First-principles data

According to r2SCAN, LaIrCoO$_{6}$ (P312) has a near-E$_{F}$ spin polarization of -17.95 % and a maximum site-projected spin moment of 1.141 μ_B.
At the LDA level, the $\mathrm{Fe_{Mo}}$ defect (15-fold site) in Mo$_{4}$Ni$_{3}$ (Cmmm) (1 of 16 replaced) shows a near-E$_{F}$ spin polarization of -4.65 %, a total spin moment m$_{s}$ of the cell of 2.156 μ_B and a maximum site-projected spin moment of 2.043 μ_B.
According to r²SCAN+rVV10, a (001)-oriented VAl$_{12}$ surface (Im$\bar{3}$) (t$_{film}$ = 3.8 Å) (remark: doubtful) has a near-E$_{F}$ spin polarization of 14.43 %.
At the r2SCAN level, a neutral H interstitial in PuO2 (Fm-3m) (24-atom cell) (remark: doubtful) shows a near-E$_{F}$ spin polarization of 99.98 %.
According to r2SCAN, the $\mathrm{Zn_{Al}}$ defect (site 1 of 4) in NiCu$_{3}$Al$_{2}$ (P3m1) (with 8.33% zinc) has a near-E$_{F}$ spin polarization of -16.91 % and a maximum site-projected spin moment of 0.545 μ_B.
At the r²SCAN+rVV10 level, the $\mathrm{Au_{Mn}}$ defect in Heusler MnCo$_{2}$Si (Fm$\bar{3}$m) (1 of 8 replaced) (remark: doubtful: the average over energy may be far from the value at the Fermi level itself, and can even change the other way) shows a near-E$_{F}$ spin polarization of 57.81 %.
According to LAK, a neutral Mg vacancy (site 1 of 2) in Mg7TiH16 (Fm-3m) (24-atom cell) (remark: doubtful) has a near-E$_{F}$ spin polarization of 52.62 %.
At the HSE06 level, a neutral Co-on-S antisite in Ti3CoS6 (R-3) (30-atom cell) shows a near-E$_{F}$ spin polarization of -61.25 %, a total spin moment m$_{s}$ of the cell of 4.086 μ_B and a maximum site-projected spin moment of 2.163 μ_B.
According to rMS-RPBEl, the $\mathrm{As_{Se}}$ defect (next to 1 Hf and 2 Ti) in a sheet of Hf$_{2}$Ti$_{2}$VSe$_{10}$ (with 5% arsenic) (remark: doubtful: the cells may differ in a second way, such as a distortion that only some of them made, so their differences needn't come from the stated change) has a near-E$_{F}$ spin polarization of 39.46 %, a total spin moment m$_{s}$ of the cell of 1.815 μ_B and a maximum site-projected spin moment of 1.242 μ_B.
According to BLYP, a neutral Fe vacancy in MnRuFeAl (R3m) (32-atom cell) has a near-E$_{F}$ spin polarization of -4.17 %, a total spin moment m$_{s}$ of the cell of 0.509 μ_B and a maximum site-projected spin moment of 2.375 μ_B.
According to PBEsol, ScPdNi$_{2}$ (P4/mmm) (remark: doubtful: the average over energy may be far from the value at the Fermi level itself, and can even change the other way) has a near-E$_{F}$ spin polarization of -22.99 %.
According to r2SCAN, the $\mathrm{As_{O}}$ defect (site 2 of 3) in Ruddlesden–Popper Sr$_{3}$V$_{2}$O$_{7}$ (I4/mmm) (1 of 28 replaced) has a near-E$_{F}$ spin polarization of 89.37 %, a total spin moment m$_{s}$ of the cell of 6.996 μ_B and a maximum site-projected spin moment of 1.049 μ_B.
At the BEEF-vdW level, a (11$\bar{2}$0)-oriented CoAg$_{3}$Cu$_{2}$ surface (P3m1) (t$_{film}$ = 5.4 Å) (remark: doubtful) shows a near-E$_{F}$ spin polarization of -44.27 %.
According to HISS, a (10$\bar{1}$0)-oriented EuCdSn surface (P6$_{3}$mc) (t$_{film}$ = 4.2 Å) has a near-E$_{F}$ spin polarization of 54.71 % and a maximum site-projected spin moment of 7.013 μ_B.
According to PBEsol, a (001)-oriented NaCl-type gadolinium phosphide surface (t$_{film}$ = 11.3 Å) (remark: doubtful) has a near-E$_{F}$ spin polarization of 49.71 %.
According to r2SCAN, a (10$\bar{1}$1)-cut slab of CoNi$_{2}$Al$_{2}$ (film thickness ~9 Å, plane indexed on the ordered lattice) (remark: doubtful) has a near-E$_{F}$ spin polarization of -35.20 %.
According to PBEsol, a (110)-cut slab of CaLaZnIn (~8 Å thick, outermost Ca replaced by Eu) has a near-E$_{F}$ spin polarization of 33.47 % and a maximum site-projected spin moment of 6.921 μ_B.
According to LDA, the neutral $\mathrm{Hf_{V}}$ defect in HfVS$_{4}$ (P$\bar{3}$m1) (calculated in a cell of 36 atoms) has a near-E$_{F}$ spin polarization of 71.91 %.
At the PBEsol level, a (110) film of MnAu8Cu2 (about 8 Å thick (on the ordered crystal's own axes), with Pd for the outermost Au) (remark: doubtful) shows a near-E$_{F}$ spin polarization of -12.03 %.
At the PBEsol level, the $\mathrm{Co_{Pd}}$ defect (site 3 of 4) in Pt$_{4}$Pd$_{7}$Ni (P$\bar{3}$m1) (with 3.57% cobalt) shows a near-E$_{F}$ spin polarization of -13.01 %.
According to r2SCAN, VPt$_{14}$Ni (P4/mmm) has a near-E$_{F}$ spin polarization of -0.98 % and a maximum site-projected spin moment of 1.126 μ_B.
According to PBEsol, a (001)-oriented iron monoaluminide surface (Imma) (t$_{film}$ = 16.3 Å) has a near-E$_{F}$ spin polarization of -38.89 % and a maximum site-projected spin moment of 2.090 μ_B.
According to r2SCAN, the $\mathrm{Bi_{Cr}}$ defect in Fr$_{2}$CrSe$_{2}$ (Ibam) (1 of 6 replaced) (remark: doubtful: the average over energy may be far from the value at the Fermi level itself, and can even change the other way) has a near-E$_{F}$ spin polarization of 97.58 %.
At the MS0 level, the $\mathrm{Sc_{Hf}}$ defect (site 2 of 2) in Hf$_{2}$ZrVN$_{4}$ (R3m) (1 of 8 replaced) shows a near-E$_{F}$ spin polarization of 18.46 % and a maximum site-projected spin moment of 1.848 μ_B.